Relaxed structures from a DFT study of interstitial H in amorphous In-Hf oxide (In:Hf = 5:1)

They can include metastable forms and reference structures, such as a clean host or a free molecule. Learned potentials proposed many of the starting structures, and made any amorphous part.

A periodic cell (HHf10In50O95, charge -1), relaxed in HSE06:
156
Lattice="12.5342 0 0 0 12.5342 0 0 0 12.5342" pbc="T T T"
In 8.284 7.866 0.069
O 10.433 7.245 0.215
In 11.266 9.242 0.23
O 3.481 9.281 0.205
Hf 5.407 9.91 0.184
O 11.782 4.893 0.277
In 2.481 11.248 0.258
O 9.129 0.258 0.515
O 11.828 11.229 0.486
In 1.49 4.918 0.592
In 5.368 0.627 0.7
O 0.568 8.4 0.832
O 8.117 5.994 0.98
O 1.371 0.449 1.064
O 5.746 8.093 1.225
In 8.143 11.21 1.245
O 4.347 11.452 1.31
O 4.151 2.245 1.392
O 9.284 9.317 1.41
O 10.371 2.963 1.463
H 6.828 10.068 1.615
In 8.527 1.9 1.713
In 3.979 6.97 1.697
In 11.151 6.009 1.926
O 3.211 4.966 1.952
O 6.887 0.418 2.103
O 0.959 3.254 2.057
In 5.157 3.944 2.081
O 7.256 3.599 2.335
Hf 12.467 11.78 2.299
O 0.775 6.153 2.364
O 1.739 10.541 2.409
In 2.406 1.64 2.569
O 10.871 0.376 2.698
In 11.773 2.264 2.774
Hf 0.832 8.585 2.785
Hf 7.995 5.417 2.862
O 5.609 5.943 2.892
O 2.925 8.168 3.033
O 11.835 10.015 3.004
O 9.899 5.02 3.271
O 11.357 7.61 3.26
In 6.248 8.254 3.255
In 3.592 10.863 3.316
In 9.813 9.191 3.447
O 5.549 10.184 3.457
O 8.594 11.097 3.544
In 1.79 4.741 3.569
O 0.769 0.639 3.659
O 8.134 7.513 3.696
O 8.639 1.736 3.81
O 3.638 0.387 3.86
In 6.634 11.874 3.941
O 2.572 2.946 4.296
O 5.205 3.399 4.386
In 9.651 0.154 4.503
O 11.625 2.337 4.838
O 7.276 5.14 4.845
O 0.978 8.349 4.897
O 6.086 1.001 5.046
In 7.237 2.821 4.961
O 5.239 7.7 5.02
In 5.138 5.456 5.051
O 2.996 5.824 5.114
O 0.298 4.992 5.24
In 11.964 6.957 5.171
In 3.044 8.036 5.197
Hf 4.044 1.836 5.285
O 3.602 10.163 5.336
O 11.227 11.803 5.351
In 10.684 4.027 5.512
O 10.007 9.173 5.494
Hf 0.117 0.64 5.679
O 10.188 6.087 5.823
In 8.192 6.676 5.869
O 6.729 10.899 5.908
O 8.905 3.235 6.063
O 2.029 1.085 6.297
O 0.889 11.293 6.329
In 5.543 9.287 6.477
In 11.838 9.947 6.46
In 1.956 4.562 6.554
In 8.553 10.155 6.748
In 2.891 11.568 6.659
O 8.625 12.44 6.777
O 4.381 0.497 6.938
O 3.593 3.229 6.883
O 7.446 8.279 6.912
In 6.512 0.315 7.106
O 11.913 7.734 7.102
O 6.664 2.512 7.211
O 5.337 5.417 7.15
O 3.736 8.361 7.25
O 11.693 1.1 7.456
O 10.742 4.167 7.689
O 10.295 10.508 7.819
O 8.363 5.851 7.912
In 10.525 6.229 7.989
In 8.533 3.601 8.053
O 2.074 5.985 8.104
In 2.464 1.83 8.188
O 1.139 3.457 8.187
In 5.299 3.615 8.314
In 4.059 6.543 8.307
In 10.013 0.085 8.377
O 5.821 10.186 8.41
O 0.094 9.714 8.564
In 0.812 7.768 8.679
In 11.708 2.686 8.779
O 2.973 11.34 8.768
In 7.623 7.532 9.102
O 8.358 9.572 9.146
O 6.347 0.147 9.25
O 9.584 2.068 9.211
O 12.214 6.073 9.253
In 4.044 9.47 9.261
O 4.079 2.159 9.451
O 5.396 7.606 9.51
O 1.176 0.956 9.623
O 9.883 7.486 9.59
Hf 10.558 9.492 9.645
In 0.907 11.372 9.554
O 7.137 3.575 9.717
O 4.257 4.885 9.843
O 2.577 8.085 9.75
In 1.394 4.767 9.872
O 11.352 11.67 9.863
In 4.393 0.102 10.018
Hf 7.061 10.803 10.159
O 8.661 12.227 10.179
In 7.664 1.562 10.488
O 12.195 3.647 10.542
O 11.989 8.344 10.777
O 4.885 10.627 10.79
O 9.841 4.915 11.023
O 7.311 6.562 11.007
Hf 11.369 6.31 11.127
In 5.174 6.334 11.215
O 1.487 10.378 11.252
In 4.322 3.185 11.385
O 9.856 10.03 11.413
O 5.788 1.701 11.533
O 0.996 6.152 11.456
O 2.225 3.473 11.616
In 7.764 4.63 11.645
O 6.996 9.172 11.569
O 3.188 0.455 11.663
In 1.262 1.515 11.669
In 1.905 8.239 11.732
In 10.516 12.217 11.677
O 11.676 1.486 11.856
Hf 10.71 3.278 12.019
O 8.6 2.746 12.08
O 6.639 11.634 12.146
O 3.445 6.642 12.277
O 5.63 4.544 12.405

A periodic cell (HHf10In50O95, charge -1), relaxed in r2SCAN:
156
Lattice="12.5342 0 0 0 12.5342 0 0 0 12.5342" pbc="T T T"
In 2.33 11.28 0.118
O 9.093 0.192 0.189
In 8.037 7.67 0.157
In 11.501 9.258 0.215
Hf 5.244 9.812 0.247
O 12.383 11.215 0.223
O 11.669 4.935 0.253
O 10.383 7.401 0.3
O 3.352 9.265 0.292
O 5.73 7.714 0.418
In 8.198 10.936 0.541
In 1.698 5.089 0.598
In 5.468 0.631 0.841
O 0.7 8.343 0.806
O 8.259 5.754 1.024
O 1.4 0.5 1.098
O 4.181 11.55 1.216
O 4.233 2.252 1.432
O 10.293 3.013 1.51
O 8.371 9.179 1.707
In 4.223 7.114 1.825
In 8.852 1.499 1.852
O 7.148 0.157 1.976
O 1.032 3.325 1.975
In 11.143 5.955 1.967
In 5.223 3.98 2.146
O 3.339 5.036 2.116
Hf 12.504 11.805 2.216
O 10.892 0.426 2.262
O 0.767 6.147 2.318
O 5.186 9.324 2.332
O 11.543 9.969 2.408
In 2.435 1.726 2.534
In 11.862 2.284 2.637
O 1.658 10.492 2.605
O 7.335 3.429 2.659
Hf 0.868 8.511 2.781
Hf 8.036 5.347 2.938
O 5.823 5.976 2.884
O 2.804 7.97 3.102
O 11.399 7.594 3.243
In 3.708 10.92 3.222
O 9.979 4.953 3.421
In 9.839 9.101 3.37
In 6.747 8.7 3.468
O 0.696 0.706 3.565
In 1.825 4.863 3.601
H 5.533 11.218 3.624
O 8.3 7.333 3.798
O 3.501 0.476 3.902
O 8.496 1.137 3.963
In 6.999 12.11 4.036
O 8.168 10.23 4.158
O 2.404 3.024 4.39
O 5.077 3.522 4.384
O 11.511 2.322 4.735
In 7.184 2.859 4.856
O 0.892 8.467 4.941
O 7.297 5.052 4.969
O 5.44 7.849 5.004
O 5.995 1.149 5.064
In 5.167 5.588 5.056
O 3.019 5.933 5.186
In 3.023 8.131 5.236
O 3.737 10.184 5.237
O 11.108 11.882 5.218
Hf 3.977 1.934 5.281
O 0.248 5.113 5.256
In 11.819 7.139 5.287
In 10.742 4.15 5.429
O 10.374 9.075 5.404
Hf 0.173 0.588 5.523
In 9.829 1.015 5.515
O 9.031 2.978 5.935
O 10.132 6.102 5.931
In 8.126 6.665 5.943
O 0.984 11.299 5.887
O 6.657 11.052 6.08
O 1.95 1.138 6.329
In 8.7 10.224 6.32
In 11.977 9.99 6.452
In 2.925 11.608 6.538
In 1.936 4.59 6.55
In 5.602 9.308 6.59
O 4.32 0.621 6.936
O 3.609 3.295 6.921
O 7.595 8.39 6.932
O 8.611 12.496 6.901
In 6.426 0.394 7.138
O 6.735 2.602 7.209
O 5.35 5.555 7.186
O 11.464 1.038 7.26
O 11.808 7.732 7.295
O 3.723 8.426 7.265
O 10.674 4.069 7.693
O 10.233 10.359 7.849
O 8.313 5.761 7.951
O 1.092 3.442 8.143
In 8.559 3.493 8.053
O 2.022 5.968 8.145
In 10.47 6.164 8.081
In 2.485 1.831 8.2
O 0.679 9.833 8.175
In 5.324 3.707 8.32
In 4.008 6.608 8.408
O 5.666 10.178 8.495
In 9.959 12.472 8.523
In 11.743 2.548 8.732
O 2.977 11.562 8.674
In 0.734 7.815 8.769
In 7.537 7.413 9.122
O 6.312 0.168 9.268
O 9.61 1.938 9.283
O 12.125 6.034 9.342
In 3.75 9.612 9.276
O 8.208 9.423 9.386
O 0.919 1.027 9.505
O 4.072 2.23 9.468
In 0.93 11.412 9.497
O 5.415 7.638 9.597
O 7.15 3.474 9.747
O 9.796 7.449 9.704
O 2.624 7.92 9.745
Hf 10.207 9.497 9.78
In 1.29 4.77 9.867
O 4.36 4.936 9.911
O 11.351 11.5 9.889
In 4.403 0.193 10.116
Hf 6.852 10.734 10.101
O 8.565 11.988 10.128
In 7.704 1.438 10.575
O 12.246 3.459 10.564
O 11.891 8.484 10.644
O 4.733 10.602 10.837
O 9.854 4.894 10.927
O 1.787 10.224 10.943
O 7.356 6.475 11.025
Hf 11.246 6.382 11.182
In 4.363 3.233 11.396
In 5.163 6.397 11.36
O 2.903 0.471 11.484
O 5.715 1.603 11.544
O 0.879 6.197 11.457
In 1.186 1.7 11.598
O 2.266 3.579 11.61
In 7.741 4.526 11.619
In 2.004 8.101 11.736
O 7.146 9.395 11.764
O 9.872 10.121 11.753
In 10.803 12.222 11.77
O 11.69 1.524 12.048
Hf 10.668 3.311 12.025
O 8.63 2.691 12.07
O 6.424 11.605 12.194
O 5.676 4.5 12.491
O 3.311 6.511 12.464

A periodic cell (HHf10In50O95, charge -1), relaxed in HSE06:
156
Lattice="12.5342 0 0 0 12.5342 0 0 0 12.5342" pbc="T T T"
In 2.364 11.3 0.084
In 8.01 7.649 0.175
In 11.51 9.243 0.223
O 12.374 11.196 0.234
O 9.165 0.1 0.276
O 11.648 4.92 0.266
O 10.395 7.392 0.317
O 3.353 9.287 0.267
Hf 5.248 9.81 0.255
O 5.718 7.703 0.416
In 8.236 10.868 0.486
In 1.71 5.078 0.601
In 5.481 0.636 0.824
O 0.71 8.332 0.811
O 8.231 5.747 1.029
O 1.427 0.457 1.104
O 4.188 11.558 1.214
O 4.249 2.244 1.442
O 10.285 2.957 1.515
O 8.391 9.163 1.698
In 4.229 7.091 1.823
In 8.915 1.409 1.895
O 7.123 0.256 1.996
O 1.034 3.295 1.957
In 11.163 5.962 1.974
O 3.339 5.021 2.102
In 5.22 3.969 2.157
Hf 0.002 11.786 2.217
O 10.936 0.42 2.306
O 0.773 6.112 2.321
O 5.208 9.333 2.323
O 11.549 9.957 2.412
In 2.447 1.709 2.518
In 11.88 2.275 2.644
O 1.664 10.474 2.646
O 7.307 3.471 2.704
Hf 0.886 8.508 2.79
Hf 8.022 5.367 2.95
O 5.799 5.972 2.892
O 2.822 7.952 3.09
In 3.716 10.937 3.217
O 11.414 7.591 3.259
O 9.977 4.969 3.402
In 9.848 9.099 3.376
In 6.746 8.737 3.49
O 0.711 0.69 3.577
In 1.844 4.849 3.602
H 5.565 11.175 3.632
O 8.285 7.357 3.803
O 3.517 0.47 3.896
O 8.513 1.116 3.986
In 6.99 12.133 4.02
O 8.174 10.242 4.15
O 2.427 3.003 4.333
O 5.078 3.537 4.407
O 11.508 2.334 4.734
In 7.178 2.877 4.847
O 0.925 8.438 4.934
O 7.294 5.087 4.987
O 5.437 7.871 5.006
O 6.006 1.163 5.062
In 5.169 5.598 5.062
O 3.021 5.932 5.183
In 3.048 8.137 5.221
O 3.722 10.196 5.225
Hf 3.972 1.944 5.27
O 0.262 5.109 5.265
In 11.846 7.141 5.293
O 11.1 11.9 5.253
In 10.733 4.162 5.41
O 10.377 9.095 5.407
Hf 0.166 0.592 5.526
In 9.825 1.031 5.543
O 9.02 2.997 5.917
O 10.147 6.112 5.919
In 8.15 6.687 5.942
O 0.967 11.308 5.951
O 6.654 11.05 6.087
O 1.949 1.144 6.319
In 8.686 10.238 6.31
In 11.938 10.022 6.473
In 2.926 11.622 6.519
In 1.93 4.639 6.576
In 5.61 9.308 6.603
O 4.317 0.623 6.916
O 3.572 3.307 6.905
O 7.602 8.402 6.921
O 8.599 12.51 6.909
In 6.419 0.405 7.116
O 6.721 2.619 7.208
O 5.307 5.551 7.185
O 11.449 1.059 7.264
O 11.822 7.706 7.295
O 3.734 8.424 7.259
O 10.652 4.086 7.675
O 10.197 10.379 7.846
O 8.318 5.788 7.947
In 8.54 3.515 8.028
O 1.07 3.464 8.144
In 10.476 6.168 8.075
In 2.457 1.862 8.178
O 2.029 5.974 8.187
O 0.56 9.826 8.227
In 5.301 3.714 8.3
In 4.009 6.621 8.419
O 5.676 10.144 8.514
In 9.93 12.48 8.535
O 2.974 11.526 8.649
In 11.711 2.573 8.708
In 0.718 7.816 8.793
In 7.551 7.423 9.144
O 6.289 0.159 9.236
O 9.58 1.953 9.228
In 3.764 9.619 9.285
O 4.054 2.233 9.437
O 12.115 6.031 9.356
O 8.222 9.433 9.405
O 0.933 1.019 9.482
In 0.926 11.417 9.484
O 5.424 7.61 9.607
O 7.144 3.489 9.731
O 9.803 7.446 9.693
O 2.611 7.956 9.748
Hf 10.232 9.483 9.767
In 1.259 4.765 9.879
O 4.379 4.929 9.909
O 11.334 11.523 9.884
In 4.385 0.202 10.08
Hf 6.852 10.744 10.108
O 8.533 12.038 10.156
In 7.668 1.474 10.515
O 12.223 3.438 10.548
O 11.895 8.462 10.659
O 4.743 10.634 10.834
O 1.772 10.251 10.941
O 9.849 4.887 10.954
O 7.364 6.465 11.034
Hf 11.24 6.37 11.202
In 4.364 3.232 11.367
In 5.171 6.379 11.364
O 2.897 0.49 11.456
O 5.69 1.584 11.512
O 0.879 6.178 11.472
In 1.185 1.706 11.559
O 2.265 3.575 11.593
In 7.745 4.513 11.618
In 2.011 8.101 11.746
O 9.895 10.095 11.726
O 7.138 9.372 11.757
In 10.831 12.212 11.775
O 11.712 1.514 12.046
O 8.636 2.662 12.02
Hf 10.658 3.291 12.038
O 6.446 11.578 12.235
O 5.676 4.478 12.475
O 3.315 6.513 12.461

A periodic cell (HHf10In50O95, charge -1), relaxed in r2SCAN:
156
Lattice="12.5342 0 0 0 12.5342 0 0 0 12.5342" pbc="T T T"
O 12.345 11.185 0.111
O 11.751 4.87 0.208
In 7.952 7.79 0.239
In 11.491 9.223 0.238
O 10.484 7.326 0.326
O 3.396 9.305 0.344
O 8.951 0.291 0.408
Hf 5.266 9.89 0.44
In 1.558 4.951 0.59
In 5.37 0.673 0.779
O 0.755 8.357 0.783
O 1.391 0.508 0.982
O 8.25 5.799 1.022
O 4.09 2.329 1.22
O 4.033 11.692 1.157
O 5.915 8.044 1.348
O 10.313 3.022 1.448
In 7.904 11.332 1.446
In 8.508 1.921 1.701
O 8.44 9.173 1.716
In 4.212 6.911 1.84
In 11.153 5.901 1.931
O 0.912 3.286 1.993
O 3.255 4.95 2.014
In 5.182 3.888 2.094
Hf 0.132 11.731 2.07
O 11.024 0.315 2.212
O 6.837 0.671 2.169
O 0.784 6.132 2.282
In 2.377 1.746 2.446
O 11.644 9.921 2.421
O 5.646 10.335 2.523
O 7.307 3.489 2.595
O 1.707 10.481 2.636
In 11.746 2.225 2.688
Hf 0.907 8.51 2.765
Hf 8.013 5.419 2.931
O 5.749 5.789 2.896
O 2.913 8.014 3.018
O 11.439 7.522 3.23
In 3.73 11.047 3.19
O 9.955 4.936 3.393
In 6.703 8.766 3.396
In 9.848 8.913 3.369
O 0.714 0.65 3.536
In 9.523 11.941 3.475
In 1.79 4.836 3.584
O 3.574 0.544 3.756
O 8.237 7.294 3.819
O 8.844 1.426 3.881
H 6.271 0.604 4.022
O 2.412 2.985 4.306
O 5.099 3.428 4.34
O 8.28 10.053 4.294
O 11.572 2.374 4.793
In 7.209 2.829 4.794
O 6.087 1.029 4.888
O 0.993 8.393 4.895
O 7.274 5.017 4.95
In 5.153 5.528 5.014
O 5.426 7.855 4.955
O 3.021 5.896 5.119
In 3.126 8.148 5.149
O 3.703 10.257 5.136
O 10.877 12.052 5.067
Hf 3.961 1.925 5.219
O 0.258 5.123 5.235
In 11.87 7.16 5.293
In 10.759 4.217 5.39
O 10.527 9.038 5.389
Hf 0.132 0.57 5.462
In 9.79 1.259 5.781
O 10.147 6.146 5.935
O 0.829 11.278 5.919
O 8.976 3.159 5.967
In 8.106 6.599 5.966
O 1.926 1.084 6.248
O 6.657 10.873 6.281
In 8.668 10.162 6.361
In 1.922 4.607 6.536
In 2.863 11.557 6.504
In 11.997 9.864 6.584
O 4.341 0.571 6.787
O 3.556 3.259 6.847
In 5.641 9.189 6.761
O 8.604 12.523 6.946
In 6.435 0.268 7.045
O 7.62 8.278 7.041
O 6.672 2.516 7.105
O 5.311 5.485 7.12
O 11.426 0.998 7.242
O 3.703 8.443 7.207
O 11.882 7.692 7.338
O 10.72 4.053 7.652
O 10.218 10.331 7.843
O 8.348 5.712 7.979
In 2.439 1.786 8.136
O 1.101 3.438 8.125
In 8.508 3.528 8.055
O 2.008 5.988 8.114
In 10.518 6.126 8.083
In 5.276 3.65 8.25
O 0.759 9.794 8.226
In 3.988 6.612 8.304
O 2.939 11.622 8.618
In 9.912 12.43 8.596
In 11.735 2.538 8.707
O 5.628 10.027 8.737
In 0.789 7.777 8.845
O 6.362 0.105 9.224
O 9.565 1.969 9.229
In 7.608 7.414 9.158
O 0.818 1.017 9.385
O 4.041 2.216 9.381
O 12.17 5.966 9.365
O 5.513 7.404 9.436
In 3.676 9.723 9.433
O 8.233 9.445 9.495
In 0.867 11.428 9.498
O 7.092 3.5 9.709
O 9.818 7.39 9.705
O 4.209 4.856 9.846
O 2.731 7.89 9.772
Hf 10.249 9.441 9.812
In 1.374 4.733 9.858
O 11.308 11.441 9.918
In 4.422 0.226 10.02
Hf 6.854 10.693 10.294
O 8.608 12.057 10.292
In 7.656 1.467 10.51
O 12.275 3.408 10.56
O 11.945 8.411 10.629
O 1.86 10.176 10.835
O 9.866 4.872 10.933
O 4.69 10.834 10.973
O 7.328 6.54 11.128
In 5.174 6.29 11.175
Hf 11.292 6.347 11.186
O 2.783 0.511 11.281
In 4.293 3.185 11.382
O 5.664 1.547 11.457
In 1.044 1.665 11.503
O 0.992 6.18 11.462
O 2.212 3.531 11.594
In 7.76 4.587 11.624
O 6.639 9.105 11.634
O 9.85 9.979 11.721
In 2.103 8.064 11.782
In 10.494 12.106 11.832
O 11.521 1.403 11.875
Hf 10.669 3.255 11.98
O 8.564 2.729 12.056
O 5.673 4.474 12.415
O 3.557 6.588 12.401
O 6.557 11.498 12.415
In 2.4 11.322 12.466

A periodic cell (HHf10In50O95, charge -1), relaxed in HSE06:
156
Lattice="12.5342 0 0 0 12.5342 0 0 0 12.5342" pbc="T T T"
O 12.324 11.182 0.113
O 11.748 4.856 0.216
In 11.506 9.22 0.242
O 10.535 7.317 0.346
In 7.866 7.785 0.277
O 3.384 9.348 0.328
O 8.98 0.29 0.407
Hf 5.258 9.902 0.478
In 1.513 4.907 0.602
In 5.391 0.676 0.763
O 0.771 8.348 0.785
O 1.425 0.471 0.977
O 8.228 5.811 1.027
O 4.11 2.321 1.229
O 4.055 11.709 1.165
O 10.313 3.002 1.447
O 5.908 8.055 1.396
In 7.945 11.333 1.447
In 8.512 1.918 1.696
O 8.446 9.163 1.71
In 4.213 6.895 1.839
In 11.162 5.916 1.938
O 0.913 3.241 1.964
O 3.239 4.949 1.977
O 6.852 0.681 2.141
In 5.177 3.882 2.093
Hf 0.149 11.723 2.06
O 11.06 0.324 2.208
O 0.767 6.088 2.295
In 2.387 1.728 2.432
O 11.66 9.916 2.419
O 7.305 3.489 2.596
O 5.611 10.318 2.557
In 11.754 2.221 2.683
O 1.713 10.474 2.657
Hf 0.911 8.521 2.77
Hf 8.012 5.416 2.935
O 5.728 5.771 2.897
O 2.916 7.989 3.009
O 11.437 7.534 3.237
In 3.723 11.061 3.199
O 9.96 4.946 3.378
In 6.694 8.772 3.43
In 9.843 8.926 3.374
O 0.723 0.635 3.54
In 9.551 11.963 3.452
In 1.815 4.837 3.588
O 3.58 0.546 3.753
O 8.228 7.282 3.818
O 8.851 1.437 3.875
H 6.287 0.615 4.021
O 2.433 2.979 4.253
O 5.109 3.433 4.344
O 8.253 9.981 4.333
O 11.57 2.384 4.778
In 7.214 2.839 4.788
O 6.104 1.041 4.882
O 1.017 8.367 4.883
O 7.274 5.027 4.955
In 5.155 5.526 5.018
O 5.424 7.856 4.966
O 3.026 5.887 5.114
In 3.144 8.152 5.133
O 3.661 10.268 5.135
O 10.869 12.076 5.058
Hf 3.958 1.934 5.207
O 0.274 5.12 5.246
In 11.884 7.165 5.286
In 10.766 4.219 5.387
O 10.549 9.044 5.388
Hf 0.121 0.571 5.457
In 9.78 1.263 5.774
O 10.167 6.146 5.928
O 8.979 3.163 5.961
In 8.134 6.601 5.955
O 0.801 11.29 5.978
O 1.923 1.086 6.242
O 6.646 10.853 6.348
In 8.646 10.152 6.367
In 2.854 11.575 6.494
In 1.921 4.644 6.558
In 11.973 9.864 6.61
O 4.343 0.57 6.761
O 3.526 3.264 6.829
In 5.646 9.16 6.81
O 8.595 0.003 6.935
In 6.429 0.271 7.037
O 7.623 8.259 7.046
O 6.669 2.523 7.106
O 5.271 5.463 7.112
O 11.408 1.015 7.232
O 3.711 8.413 7.183
O 11.912 7.669 7.328
O 10.719 4.061 7.645
O 10.181 10.331 7.843
In 8.506 3.534 8.041
O 8.369 5.711 7.966
In 2.419 1.812 8.117
O 1.09 3.454 8.128
In 10.537 6.126 8.076
In 5.268 3.647 8.235
O 2.021 5.986 8.156
In 3.991 6.62 8.304
O 0.685 9.788 8.268
O 2.928 11.614 8.599
In 9.879 12.435 8.592
In 11.722 2.543 8.69
O 5.597 9.987 8.783
In 0.78 7.781 8.867
O 6.343 0.095 9.206
O 9.556 1.971 9.203
In 7.635 7.399 9.162
O 0.821 1.019 9.366
O 4.029 2.218 9.35
O 12.172 5.975 9.38
O 5.552 7.343 9.404
O 8.222 9.431 9.536
In 3.65 9.763 9.477
In 0.847 11.441 9.486
O 7.107 3.496 9.697
O 9.827 7.39 9.685
O 4.241 4.835 9.845
O 2.723 7.927 9.78
Hf 10.242 9.446 9.824
In 1.346 4.73 9.869
O 11.284 11.465 9.902
In 4.416 0.245 9.994
Hf 6.834 10.69 10.315
O 8.577 12.074 10.283
In 7.646 1.479 10.486
O 12.258 3.4 10.543
O 11.936 8.405 10.638
O 1.854 10.225 10.83
O 9.865 4.877 10.962
O 4.683 10.887 10.987
In 5.196 6.267 11.148
O 7.335 6.536 11.139
Hf 11.291 6.349 11.202
O 2.792 0.551 11.265
O 5.658 1.545 11.439
In 4.293 3.184 11.365
In 1.046 1.669 11.476
O 1.013 6.165 11.481
O 2.209 3.527 11.579
In 7.764 4.584 11.628
O 6.587 9.093 11.649
O 9.874 9.99 11.723
In 2.127 8.055 11.802
In 10.513 12.109 11.835
O 11.546 1.405 11.874
O 8.561 2.727 12.043
Hf 10.667 3.247 11.985
O 5.676 4.457 12.4
O 3.63 6.647 12.384
In 2.451 11.357 12.438
O 6.576 11.474 12.439

A periodic cell (Hf10In50O95), relaxed in r2SCAN:
155
Lattice="12.5342 0 0 0 12.5342 0 0 0 12.5342" pbc="T T T"
O 6.54 11.461 0.024
In 8.078 7.813 0.123
O 0.036 11.176 0.076
O 11.704 4.862 0.223
O 10.39 7.371 0.318
O 3.351 9.207 0.252
In 11.493 9.303 0.264
Hf 5.234 9.822 0.318
In 1.516 4.903 0.551
In 5.273 0.632 0.738
O 0.679 8.334 0.808
O 1.466 0.603 0.98
O 5.768 7.887 1.049
O 8.216 5.828 1.054
O 4 11.578 1.146
O 4.068 2.328 1.21
O 9.117 12.288 1.169
O 10.148 3.049 1.387
In 8.423 1.818 1.655
In 4.091 6.801 1.674
O 8.197 9.087 1.775
In 11.199 6.031 1.886
O 3.234 4.885 1.975
In 7.433 11.217 1.986
Hf 0.272 11.809 2.03
O 11.37 0.633 2.132
O 0.881 3.344 2.05
In 5.193 3.883 2.1
O 6.716 0.711 2.173
O 0.819 6.164 2.291
O 11.267 10.302 2.328
In 2.363 1.773 2.52
O 5.61 10.101 2.522
O 7.325 3.496 2.579
O 1.701 10.394 2.606
In 11.6 2.565 2.726
Hf 1.075 8.434 2.755
Hf 8.137 5.346 2.949
O 5.742 5.912 2.891
O 2.998 7.942 3.008
In 6.433 8.215 3.112
O 11.442 7.697 3.159
In 3.742 11.052 3.193
In 9.988 12.059 3.182
In 9.722 8.962 3.298
O 10.104 4.928 3.35
In 1.801 4.819 3.58
O 0.91 0.419 3.662
O 3.639 0.541 3.739
O 8.986 1.38 3.741
O 8.235 7.308 3.827
O 8.531 10.708 3.846
O 2.422 2.988 4.343
O 5.074 3.469 4.262
In 7.196 2.767 4.711
O 11.627 2.35 4.805
O 0.999 8.35 4.85
O 7.296 5.012 4.907
In 5.146 5.488 5.018
O 5.402 7.799 4.966
O 6.007 1.192 5.127
O 3.009 5.884 5.118
O 3.637 10.222 5.1
O 10.938 12.014 5.06
Hf 4.042 1.862 5.248
O 0.241 5.1 5.208
In 11.852 7.111 5.176
In 3.139 8.102 5.176
O 10.267 9.094 5.349
Hf 0.163 0.534 5.476
In 10.771 4.172 5.473
In 9.76 1.185 5.714
O 8.96 3.101 5.898
O 10.119 6.135 5.872
In 8.064 6.615 5.977
O 6.646 10.866 6.062
O 1.954 1.044 6.246
In 8.65 10.341 6.17
O 0.766 11.238 6.217
In 1.93 4.542 6.499
In 2.859 11.522 6.508
In 11.806 9.873 6.575
In 5.675 9.206 6.723
O 4.292 0.508 6.915
O 3.581 3.235 6.855
O 8.56 12.526 6.94
In 6.414 0.281 6.998
O 7.626 8.33 7.011
O 5.31 5.499 7.122
O 11.347 1.003 7.231
O 11.9 7.663 7.18
O 3.728 8.452 7.212
O 6.735 2.562 7.332
O 10.668 4.068 7.663
O 10.109 10.422 7.779
In 8.48 3.575 8.047
O 8.325 5.768 7.974
In 10.479 6.165 8.027
In 2.413 1.775 8.128
O 1.046 3.405 8.088
O 1.995 5.923 8.085
In 5.25 3.664 8.289
In 3.975 6.588 8.317
O 0.013 9.698 8.578
O 2.854 11.427 8.601
In 9.848 12.463 8.629
In 11.683 2.502 8.692
O 5.707 10.066 8.689
In 0.753 7.715 8.758
O 6.356 0.096 9.198
O 9.503 2.002 9.218
In 7.606 7.541 9.162
O 12.119 5.966 9.325
O 0.782 0.99 9.365
O 3.982 2.202 9.407
In 3.771 9.623 9.417
O 5.455 7.488 9.475
O 8.341 9.556 9.502
In 0.817 11.398 9.514
O 9.856 7.432 9.661
O 2.659 7.851 9.682
Hf 10.441 9.475 9.731
O 7.077 3.605 9.808
In 1.306 4.685 9.829
O 4.239 4.859 9.86
In 4.373 0.18 9.956
O 11.211 11.543 9.987
Hf 6.925 10.732 10.311
In 7.512 1.57 10.379
O 8.553 12.208 10.496
O 12.216 3.359 10.56
O 1.871 10.079 10.75
O 11.969 8.337 10.764
O 4.732 10.796 10.946
O 9.794 4.855 10.968
O 7.345 6.537 11.091
O 2.697 0.371 11.201
In 5.188 6.311 11.198
Hf 11.26 6.357 11.171
O 5.574 1.514 11.424
In 4.248 3.189 11.402
O 0.909 6.125 11.435
In 0.97 1.573 11.507
O 2.148 3.473 11.567
O 6.714 9.12 11.57
In 7.733 4.566 11.685
In 1.96 8.042 11.692
O 9.898 9.964 11.675
O 11.373 1.337 11.855
In 10.265 12.088 11.912
Hf 10.601 3.232 11.95
O 8.493 2.562 12.07
O 3.409 6.484 12.272
In 2.355 11.214 12.416
O 5.648 4.481 12.458
